crystal, space group, case, theory, result
CsRb3Tl2In2Te4, Pm, -, hybrid DFT (HSE06), a-axis lattice constant 6.599 angstrom; unit-cell parameter b 4.811 angstrom; c 16.63 angstrom; D_calc 4.839 g/cm3; mean nearest-neighbour (NN) spacing 3.278 angstrom; β (conventional cell) 90.14 deg
TiTaRuAl, Pmmm, -, DFT (r2SCAN), a-axis lattice constant 3.413 angstrom; unit-cell parameter b 4.254 angstrom; c 4.258 angstrom; D_calc 9.584 g/cm3; mean nearest-neighbour (NN) spacing 2.727 angstrom
La2Ge2Se, R-3m, at 6 GPa, DFT (r2SCAN), a-axis lattice constant 4.250 angstrom; c 23.16 angstrom; D_calc 6.904 g/cm3; mean nearest-neighbour (NN) spacing 2.819 angstrom; min. Se–1NN distance 3.052 angstrom; longest Se bond length in the first coordination shell 3.052 angstrom
L11 PtPd, -, -, DFT (r2SCAN), a-axis lattice constant 2.764 angstrom; c 13.66 angstrom; D_calc 16.63 g/cm3; mean nearest-neighbour (NN) spacing 2.764 angstrom